Calculated properties

Compound, Space group, Case, Method, Remark, Result
4H-SiC, P63mc, "Cr on Si's site, 4H polytype, charge -1, spin 3/2, on the quasi-cubic site of Si, about Cs symmetry, nucleus: Si with 4 C at 1.85 to 1.91 Å, 3.12 Å from the atom with the most spin, mean of 2 alike", DFT-HSE06, -, site spin magnetisation (Voronoi-cell integration) 0.012 electrons; s contribution to the site's PAW-sphere spin magnetisation 0.003 electrons; net p-electron spin within the atom's projector augmented-wave sphere 0.005 electrons
baddeleyite-type HfO2, -, "Cu_{Hf}, charge 0, spin 1/2, about C1 symmetry, nucleus: Hf with 7 O at 2.04 to 2.25 Å, 3.49 Å from the atom with the most spin", DD-PBE0 on HSE06 geometries, "a lower, rearranged state exists", site spin magnetisation (Voronoi-cell integration) -0.001 electrons
zinc-blende SiGe, "F-43m, no. 216", "Vac_{Si}–Vac_{Ge}, an ordered alloy, charge -3, spin 1/2, about C1 symmetry, nucleus: Ge with 3 Si at 2.43 to 2.45 Å, 3.3 Å from the atom with the most spin", DD-PBE0 on HSE06 geometries, sensitive to the k-mesh, site spin magnetisation (Voronoi-cell integration) 0.023 electrons
Si-I, -, "Zn_{Si}–As_{Si}, charge 0, spin 1/2, about Cs symmetry, nucleus: Si with 4 Si at 2.36 to 2.37 Å, 3.83 Å from the atom with the most spin, mean of 2 alike", DFT-HSE06, -, site spin magnetisation (Voronoi-cell integration) 0.031 electrons; s contribution to the site's PAW-sphere spin magnetisation 0.002 electrons; net p-electron spin within the atom's projector augmented-wave sphere 0.013 electrons; d-projected spin magnetization within the atom's PAW sphere 0.001 electrons
β-Si3N4, -, "O_{i}, charge +1, spin 1/2, about C1 symmetry, nucleus: Si with 1 O at 1.66 Å and 3 N at 1.68 to 1.70 Å, 2.73 Å from the atom with the most spin", DFT-HSE06, -, site spin magnetisation (Voronoi-cell integration) 0.014 electrons; s contribution to the site's PAW-sphere spin magnetisation 0.004 electrons; net p-electron spin within the atom's projector augmented-wave sphere 0.008 electrons; d-projected spin magnetization within the atom's PAW sphere 0.005 electrons
wurtzite AlN, -, "H_{i}–Vac_{Al}, charge +1, spin 3/2, about Cs symmetry, nucleus: Al with 4 N at 1.87 to 1.88 Å, 1.88 Å from the atom with the most spin, mean of 2 alike, the lower in isotropic coupling's size of 2 such", PBEsol on HSE06 geometries, a state with opposed spins is lower; the ground state is unsure, site spin magnetisation (Voronoi-cell integration) 0.002 electrons
rutile SnO2, -, "Vac_{Sn}–Vac_{O}, charge -1, spin 1/2, about C1 symmetry, nucleus: Sn with 6 O at 2.06 to 2.09 Å, 3.58 Å from the atom with the most spin", r2SCAN on HSE06 geometries, -, site spin magnetisation (Voronoi-cell integration) -0.001 electrons
sinoite (Si2N2O), -, "P_{Si}, charge -2, spin 1/2, about C1 symmetry, nucleus: Si with 1 O at 1.62 Å and 3 N at 1.71 to 1.72 Å, 2.73 Å from the atom with the most spin", DFT-HSE06, this charge is never the stable one, site spin magnetisation (Voronoi-cell integration) 0.009 electrons; s contribution to the site's PAW-sphere spin magnetisation 0.002 electrons; net p-electron spin within the atom's projector augmented-wave sphere 0.003 electrons; d-projected spin magnetization within the atom's PAW sphere 0.001 electrons
rutile TiO2, -, "Fe_{Ti}, charge 0, spin 2, about D2h symmetry, nucleus: Fe with 6 O at 1.87 to 2.06 Å, part of the defect and with the most spin", r2SCAN on HSE06 geometries, -, site spin magnetisation (Voronoi-cell integration) 3.379 electrons
HfZrO4, "Pc, no. 7", "C_{O}, polar orthorhombic phase, Hf and Zr in alternate (001) planes, charge +1, spin 1/2, on the O site with 2 Hf and 2 Zr at a mean 2.19 Å, about C1 symmetry, nucleus: Hf with 6 O at 2.06 to 2.25 Å and 1 C at 2.36 Å, 2.36 Å from the atom with the most spin", DD-PBE0 on HSE06 geometries, this charge is never the stable one, site spin magnetisation (Voronoi-cell integration) 0.053 electrons
α-quartz SiO2, "P3221, no. 154", "F_{i}–Al_{Si}, charge -1, spin 1/2, about C1 symmetry, nucleus: F with 1 Si at 1.75 Å and 1 O at 1.99 Å, part of the defect, 1.99 Å from the atom with the most spin", PBEsol on HSE06 geometries, -, site spin magnetisation (Voronoi-cell integration) 0.277 electrons
zinc-blende GaP, "F-43m, no. 216", "Vac_{Ga}, charge -1, spin 1, about C3v symmetry, nucleus: Ga with 4 P at 2.36 to 2.37 Å, 4.61 Å from the atom with the most spin, mean of 3 alike", r2SCAN on HSE06 geometries, -, site spin magnetisation (Voronoi-cell integration) -0.002 electrons
A-type La2O3, -, "F_{O}, charge 0, spin 1/2, on the O site with 6 La at a mean 2.73 Å, about C3v symmetry, nucleus: La with 6 O at 2.33 to 2.79 Å and 1 F at 2.79 Å, 3.73 Å from the atom with the most spin, mean of 3 alike", DD-PBE0 on HSE06 geometries, this charge is never the stable one; the defect's images may have set the spin's place, site spin magnetisation (Voronoi-cell integration) 0.052 electrons
alpha-Al2O3, "R-3c, no. 167", "N_{i}, charge +1, spin 1, about C1 symmetry, nucleus: Al with 5 O at 1.78 to 2.00 Å and 1 N at 1.90 Å, 1.9 Å from the atom with the most spin", PBEsol on HSE06 geometries, "a lower, rearranged state exists; the ground state is unsure", site spin magnetisation (Voronoi-cell integration) 0.033 electrons
ZrSiO4, "I41/amd, no. 141", "Vac_{Zr}, charge +1, spin 1/2, about C1 symmetry, nucleus: Si with 4 O at 1.60 to 1.70 Å, 1.7 Å from the atom with the most spin", DD-PBE0 on HSE06 geometries, the state is in doubt, site spin magnetisation (Voronoi-cell integration) -0.004 electrons